Computed values

According to DFT-LDA, a Pb_Y center in rock-salt YN (space group Fm-3m, #225) (substituted fraction x = 1/16) (remark: doubtful) has a net spin magnetic moment per cell of 0.368 μ_B and a largest on-site spin moment of 0.062 μ_B.
At the BEEF-vdW level, S substituting for I in BaH4O2I2 (space group C2/c) (1 in 8) shows a net spin magnetic moment per cell of 0.999 μ_B and a largest on-site spin moment of 0.471 μ_B.
At the BLYP level, a neutral V_Sr center in trigonal Sr₂MgS₃ (space group P-3m1, #164) (24-atom supercell) (remark: doubtful: the moment doesn't fit the electron count, so bands are partly filled on this k-mesh) shows a net spin magnetic moment per cell of 1.826 μ_B and a largest on-site spin moment of 0.176 μ_B.
According to TM, a neutral Cuᵢ center in trigonal Zn₃Se₂Te (space group P3m1, #156) (24-atom supercell) (remark: doubtful) has a net spin magnetic moment per cell of 0.008 μ_B and a largest on-site spin moment of 0.001 μ_B.
At the DFT (PBEsol) level, a neutral F interstitial in SrMoF6 (space group P312) (24-atom cell) (remark: doubtful: two programs disagree under PBEsol) shows a net spin magnetic moment per cell of 5 μ_B.
At the GAM level, As substituting for Te (site 1 of 3) in WMoSTe3 (space group Cm) (1 in 12) (remark: doubtful: the moment doesn't fit the electron count, so bands are partly filled on this k-mesh) shows a net spin magnetic moment per cell of 0.602 μ_B and a largest on-site spin moment of 0.119 μ_B.
According to r²SCAN+D3(BJ), a Mo_Nb center in monoclinic NbVO₅ (space group C2/m, #12) (substituted fraction x = 1/6) has a net spin magnetic moment per cell of 1 μ_B and a largest on-site spin moment of 0.432 μ_B.
According to EV93, a Bi_Po center in tetragonal K₅CoPoO₂ (space group P4/mmm, #123) (substituted fraction x = 1/4) has a net spin magnetic moment per cell of 9.001 μ_B and a largest on-site spin moment of 1.927 μ_B.
At the DFT (PBEsol) level, a Fe_Zn center (site 1 of 4) in monoclinic Cd₃Zn₄O₇ (space group Cm, #8) (substituted fraction x = 1/12) (remark: doubtful: the moment doesn't fit the electron count, so bands are partly filled on this k-mesh) shows a net spin magnetic moment per cell of 4.64 μ_B and a largest on-site spin moment of 3.557 μ_B.
According to MS1, a Te_Ta center in double perovskite Sr₂AlTaO₆ (substituted fraction x = 1/4) has a net spin magnetic moment per cell of 0.999 μ_B and a largest on-site spin moment of 0.243 μ_B.
According to DFT (r2SCAN), a Cd_La center in rhombohedral LaGaO₃ (substituted fraction x = 1/8) (remark: doubtful) has a net spin magnetic moment per cell of 0.915 μ_B.
At the r²SCAN+D3(BJ)-ATM level, an As_Te center (next to 2 Mg and 2 Zn) in monoclinic MgZn₃S₂Te₂ (space group Pm, #6) (with 12.5% arsenic) (remark: doubtful: the moment doesn't fit the electron count, so bands are partly filled on this k-mesh) shows a net spin magnetic moment per cell of 0.778 μ_B and a largest on-site spin moment of 0.223 μ_B.
According to r²SCAN+D3(BJ)-ATM, a neutral Cu interstitial in LaAuS2 (space group Pbcm) (32-atom cell) (remark: doubtful) has a net spin magnetic moment per cell of 0.000 μ_B and a largest on-site spin moment of 0.000 μ_B.
According to r²SCAN+D3(BJ)-ATM, a Ge_N center in orthorhombic Na₅MoNO₄ (space group Cmcm, #63) (substituted fraction x = 1/4) has a net spin magnetic moment per cell of 1 μ_B and a largest on-site spin moment of 0.258 μ_B.
At the r²SCAN+D4 level, Sb substituting for Te (next to 1 Cd and 3 Zn) in CdZn7S6Te2 (space group Cm) (1 in 4) (remark: doubtful) shows a net spin magnetic moment per cell of 0.331 μ_B and a largest on-site spin moment of 0.093 μ_B.
At the WC level, an Al_Mn center in orthorhombic Ba₂MnS₃ (space group Pnma, #62) (with 25% aluminum) (remark: not the ground state; doubtful: the moment doesn't fit the electron count, so bands are partly filled on this k-mesh) shows a net spin magnetic moment per cell of 14.4 μ_B and a largest on-site spin moment of 4.381 μ_B.
According to DFT (r2SCAN), a neutral V_H center (6-fold site) in tetragonal Rb₃PtH₅ (space group P4/mbm, #127) (36-atom supercell) has a net spin magnetic moment per cell of 1 μ_B and a largest on-site spin moment of 0.021 μ_B.
At the revTPSS level, a neutral S_Pb center (site 1 of 2) in orthorhombic Pb₃SnS₄ (space group Amm2, #38) (24-atom supercell) shows a net spin magnetic moment per cell of 1.999 μ_B and a largest on-site spin moment of 0.566 μ_B.
At the DFT (PBEsol) level, Mo substituting for Mg in rock-salt MgSe (space group Fm-3m) (1 in 27) (remark: doubtful: the moment doesn't fit the electron count, so bands are partly filled on this k-mesh) shows a net spin magnetic moment per cell of 2.746 μ_B and a largest on-site spin moment of 1.955 μ_B.
According to DFT (r2SCAN), a neutral V_In center (site 1 of 2) in monoclinic In₂GaAl₄P₇ (space group Cm, #8) (28-atom supercell) (remark: doubtful: the moment doesn't fit the electron count, so bands are partly filled on this k-mesh) has a net spin magnetic moment per cell of 2.195 μ_B and a largest on-site spin moment of 0.440 μ_B.
According to DFT (r2SCAN), a N_O center (next to 2 Mg) in tetragonal MgAc₂O₄ (space group I4/mmm, #139) (substituted fraction x = 1/20) has a net spin magnetic moment per cell of 1 μ_B and a largest on-site spin moment of 0.653 μ_B.
At the DFT (PBEsol) level, an As_Te center in hexagonal Na₃TeH (space group P6₃/mmc, #194) (substituted fraction x = 1/6) shows a net spin magnetic moment per cell of 1 μ_B and a largest on-site spin moment of 0.232 μ_B.
At the hybrid DFT (HSE06) level, a Bi_Te center (site 2 of 2) in tetragonal BaSrAg₂Te₂F₂ (space group P4mm, #99) (substituted fraction x = 1/8) (remark: doubtful) shows a net spin magnetic moment per cell of 1 μ_B.
According to LAK, a Br_Se center (site 2 of 2) in tetragonal Pb₈S₃Se₄Te (space group P4/mmm, #123) (substituted fraction x = 1/8) (remark: doubtful) has a net spin magnetic moment per cell of 0.246 μ_B and a largest on-site spin moment of 0.055 μ_B.